Simulation summary

Compound & Space group & Functional & Result \\
\hline
MgRh$_{6}$Ge$_{4}$ & P$\bar{6}$m2 & DFT (r2SCAN) & free-carrier plasma energy without interband screening 3.22 eV; lowest bare plasma energy over all polarisations 3.02 eV; lowest plasmon frequency 20.24 eV; solar-weighted absorptance of an optically thick sample 46 %; luminous transmittance of a 10 nm thick film 25 %; hyperbolic window width 0.00 eV \\
YMo$_{2}$SbO$_{9}$ & C2/c & DFT (r2SCAN) & average Bader volume of Y 12.2 Å^3; average Bader volume of Mo 11.0 Å^3; average Bader volume of Sb 22.5 Å^3; average Bader volume of O 16.1 Å^3 \\
TmNi3Ga2 & P6/mmm & DFT (r2SCAN) & ρλ product along the least favorable axis 41.1 ×10⁻¹⁶ Ω m² \\
Sc$_{6}$SiAs$_{2}$S$_{3}$ & C2/m & DFT (r2SCAN) & B$_{0}$ 93 GPa \\
CrMnIrGe & F$\bar{4}$3m & DFT (r2SCAN) & DOS at E$_{F}$ 0.53 per eV per atom \\
CaCd3O4 & Pm-3m & DFT (r2SCAN) & hull distance 1 meV/atom; energy of cohesion 3.84 eV/atom; theoretical density 6.95 g/cm³ \\
PdPt$_{3}$Zn$_{4}$ & I4/mmm & DFT (r2SCAN) & abs(C$_{Q}$) for Zn 6.32 MHz; highest-frequency Zn NQR line 1.82 MHz \\
PdPt$_{5}$Cu$_{6}$ & P2/m & DFT (r2SCAN) & nearest-neighbour bond length d(Pt–Cu) 2.62 Å; nearest-neighbour bond length d(Pd–Cu) 2.63 Å \\
Cs2TlFeO4 & I-4 & r²SCAN+U & hull distance 35 meV/atom; theoretical density 6.03 g/cm³; spin-orbit-corrected formation energy per atom -1.422 eV/atom \\
CsRbNpCl$_{6}$ & P$\bar{3}$1c & r²SCAN+rVV10 & total magnetic moment per atom 0.33 μB/atom \\
BaLa$_{2}$CuS$_{4}$ & Cmcm & r²SCAN+rVV10 & nearest-neighbour bond length d(Cu–S) 2.34 Å; nearest-neighbour bond length d(La–S) 2.85 Å; nearest-neighbour bond length d(Ba–S) 3.19 Å \\
Yb(O$_{2}$)F$_{2}$ & C2/m & r²SCAN+rVV10 & hull distance 175 meV/atom; energy of cohesion 4.64 eV/atom; theoretical density 6.55 g/cm³; spin-orbit-corrected formation energy per atom -2.712 eV/atom \\
AgZn$_{14}$Al & Amm2 & DFT (r2SCAN) & lightness (L*) 93; a* coordinate in CIELAB color space -1; color parameter b* -2; CIE 1976 a,b chroma 2 \\
Ba4Nb3VO12 & Im-3m & r²SCAN+U & abs(C$_{Q}$) for Nb 74.3 MHz; highest-frequency Nb NQR line 12.4 MHz; V$_{zz}$ at the V nucleus 0.00 ×10²¹ V/m² \\
C4H4MnN8O2 & P21/c & r²SCAN+rVV10 & mean Bader charge on manganese atoms 1.60 e; mean Bader charge on carbon atoms 0.50 e; mean Bader charge on oxygen atoms -0.67 e; mean Bader charge on nitrogen atoms -0.38 e; mean Bader charge on hydrogen atoms 0.19 e \\
Ba$_{8}$NiAgAu$_{2}$ & P2/m & DFT (r2SCAN) & stiffness coefficient c$_{46}$ -0.6 GPa \\